DFT results

Formula, System, Method, Remark, Result
β-Si3N4(0001) surface with 6.0 Si-H and 6.0 NH groups per nm², "etch step (*N)2(*NH)SiH + HF(g) + HF(g) → (*N)2(*NH)SiF + HF(g) + H2(g) (HF replacing H, with a second HF as the proton's relay), 1.50 nm² cell", r2SCAN+rVV10, charges from the smooth valence density, Bader charge of the reacting Si atom at the transition state 3.05 e
"a-SiO2, 1.4 free OH per square nanometre", "ligand transfer O* + POCl3 → O-POCl2* + Cl*, which hands Cl to a top Si atom (originally bonded to 4 O), 1.45 nm² cell", r2SCAN+rVV10, "one patch of a glass that a learned potential made; the site is in a strained three-membered ring; the surface is metastable, as it has a lower form", Bader charge of the reacting Si atom at the transition state 3.25 e; Bader charge of the reacting O atom at the transition state -1.58 e; Bader charge of the reacting P atom at the transition state 3.02 e; Bader charge of the reacting Cl atom at the transition state -0.53 e